Calculated properties

With r²SCAN on r²SCAN+rVV10 geometries, we obtain for a surface Zr atom (bonded to 6 O, and to S of the adsorbate; 1.8 Å below the adsorbate-free surface's top heavy atom; one of 2 alike) beside reacted H2S (split into SH (on Zr) and H (on O)) on hydroxylated monoclinic ZrO2(-111), with 4.5 bridging OH per nm² (coverage 0.75 per nm²) (remark: other products may be lower) a Bader atomic charge q(Zr) in the electronic ground state of 2.59 e, an atoms-in-molecules (AIM) charge on Zr with the core vacancy present and its charge counted of 2.60 e and a full span of initial-state Zr 3d5/2 XPS shifts within the set of like atoms (highest − lowest) of 0.35 eV.
With r2SCAN, we obtain for C on O's site next to interstitial H in HfZrO4 in Pc (polar orthorhombic phase, Hf and Zr in alternate (001) planes, charge +1, on the O site with 2 Zr at 2.04 to 2.16 Å and 1 Hf at 2.13 Å, atom: Zr with 6 O at 2.03 to 2.27 Å and 1 C at 2.12 Å, 2.1 Å from the defect) a ground-state q_Bader(Zr) of 2.49 e and a Zr Bader charge variation ΔQ with respect to the perfect lattice of -0.18 e.